First-principles data

[GGA-PBEsol] CdPtPd2 in P4/mmm: lowest optical phonon at the zone centre (negative if imaginary) = 120.1 cm⁻¹
[MACE-MPA-0 (machine-learned potential)] trigonal CdHgSSe in P3m1, biaxial ε∥ = -0.8%, (0001) plane: lowest optical phonon at the zone centre (negative if imaginary) = 30.56 cm⁻¹
[PET-MAD-S 1.6 (machine-learned potential)] CsRb3P2Br10 in Pmm2: lowest optical phonon at the zone centre (negative if imaginary) = 16.76 cm⁻¹
[vdW-DF2] orthorhombic Cs₂TlBr₃ in Immm: lowest optical phonon at the zone centre (negative if imaginary) = 30.02 cm⁻¹
[PET-OMat-S (machine-learned potential)] rhombohedral Fe₆InSi in R3̄m: lowest optical phonon at the zone centre (negative if imaginary) = 112.4 cm⁻¹
[GGA-PBEsol] hexagonal YZnSb in P6₃/mmc: lowest optical phonon at the zone centre (negative if imaginary) = 48.29 cm⁻¹
[SevenNet-0 (machine-learned potential)] orthorhombic ZnNi₅ in Cmmm: lowest optical phonon at the zone centre (negative if imaginary) = 152.5 cm⁻¹
[SevenNet-l3i5 (machine-learned potential)] cubic PAuF₆ in Fm3̄m: lowest optical phonon at the zone centre (negative if imaginary) = -52.85 cm⁻¹
[PET-OMat-S (machine-learned potential)] HgMg7S6Se2 in P3m1: lowest optical phonon at the zone centre (negative if imaginary) = 22.07 cm⁻¹
[SevenNet-0 (machine-learned potential)] rhombohedral CsLaOTe in R3m: lowest optical phonon at the zone centre (negative if imaginary) = 46.32 cm⁻¹
[PET-OMat-S (machine-learned potential)] tetragonal GdMnRuSn₂ in I4̄m2: lowest optical phonon at the zone centre (negative if imaginary) = 31.32 cm⁻¹
[r²SCAN+D3(BJ)] orthorhombic carbon disulfide in Cmce, at 2 GPa: lowest optical phonon at the zone centre (negative if imaginary) = 60.18 cm⁻¹
[HISS] Ca6Tl2O in Fm-3m: lowest optical phonon at the zone centre (negative if imaginary) = -25.19 cm⁻¹
[SOGGA] cubic CaCuBi in F4̄3m: lowest optical phonon at the zone centre (negative if imaginary) = 130.9 cm⁻¹
[PET-OMAD-S (machine-learned potential)] V3Pt4 in I4/mmm: lowest optical phonon at the zone centre (negative if imaginary) = 65.55 cm⁻¹
[GFN1-xTB (tight binding)] B4P3As in I-42m: lowest optical phonon at the zone centre (negative if imaginary) = 228.1 cm⁻¹
[PET-OMat-S (machine-learned potential)] tetragonal PdAuIn₄ in P4/mmm: lowest optical phonon at the zone centre (negative if imaginary) = 69.98 cm⁻¹
[PET-OMAD-S (machine-learned potential)] cubic Ir₇Hg in Fm3̄m: lowest optical phonon at the zone centre (negative if imaginary) = 74.53 cm⁻¹
[PET-OMat-S (machine-learned potential)] tetragonal Ti₃NbCoAl₅ in P4mm: lowest optical phonon at the zone centre (negative if imaginary) = 75.79 cm⁻¹
[PET-OMat-S (machine-learned potential)] Ru4Ni5Pt in Amm2: lowest optical phonon at the zone centre (negative if imaginary) = 96.67 cm⁻¹
[PET-OMat-S (machine-learned potential)] Co2Pt5Ru3Si5 in R3m: lowest optical phonon at the zone centre (negative if imaginary) = 12.17 cm⁻¹
[GGA-PBEsol] tetragonal V₂Ru in I4/mmm: lowest optical phonon at the zone centre (negative if imaginary) = 197.9 cm⁻¹
[MACE-MPA-0 (machine-learned potential)] orthorhombic Nb₈Pd in Fmmm: lowest optical phonon at the zone centre (negative if imaginary) = 102.3 cm⁻¹
[SevenNet-l3i5 (machine-learned potential)] orthorhombic Sc₂Pt₃Pd₃ in Pmmm: lowest optical phonon at the zone centre (negative if imaginary) = 78.29 cm⁻¹
[PET-MAD-S 1.6+D3(BJ) (machine-learned potential)] C10H4Br4N2 in Cc, at 4 GPa: lowest optical phonon at the zone centre (negative if imaginary) = 51.75 cm⁻¹
[SevenNet-l3i5 (machine-learned potential)] tetragonal CdHg₄Se₂Te₃ in I4̄m2: lowest optical phonon at the zone centre (negative if imaginary) = 16.44 cm⁻¹
[PET-OMAD-S (machine-learned potential)] orthorhombic Mg₂Ge₃ in Pnnm: lowest optical phonon at the zone centre (negative if imaginary) = -81.60 cm⁻¹
[MACE-MPA-0 (machine-learned potential)] In4AlN4As in I-4m2: lowest optical phonon at the zone centre (negative if imaginary) = 35.15 cm⁻¹
[EAM (force field)] Co2PtFe4 in I4mm (remark: doubtful: it relaxed to a cell whose proportions differ from the given one's by over 8%): lowest optical phonon at the zone centre (negative if imaginary) = 99.09 cm⁻¹
[vdW-DF2] tetragonal KCuH₃ in I4/mmm: lowest optical phonon at the zone centre (negative if imaginary) = 85.57 cm⁻¹
[GGA-PBEsol] rhombohedral CaLa₂PbO₆ in R3̄: lowest optical phonon at the zone centre (negative if imaginary) = 106.9 cm⁻¹, mean electronic relative permittivity = 4.775, long-wavelength refractive index (mean over directions) = 2.185, birefringence (extraordinary less ordinary index) = -0.044
[r²SCAN] rhombohedral TlMnF₆ in R3̄: lowest optical phonon at the zone centre (negative if imaginary) = 83.04 cm⁻¹